Calculated properties

rutile TiO<sub>2</sub>, Mg<sub>Ti</sub>-Al<sub>Ti</sub> complex, charge 0, spin 1/2, about C1 symmetry, nucleus: Ti with 6 O at 1.80 to 2.11 Å, 3.93 Å from the atom with the most spin / HSE06 (remark: a lower, rearranged state exists) / isotropic part of the ⁴⁷Ti hyperfine tensor: -0.79 MHz / ⁴⁷Ti anisotropic hyperfine coupling b (A∥ = a + 2b): -0.26 MHz / spin-up minus spin-down electron count in the atom's Voronoi cell: -0.001 electrons / spin-up minus spin-down p occupation in the atom's PAW sphere: 0.001 electrons / d contribution to the site's PAW-sphere spin magnetisation: -0.001 electrons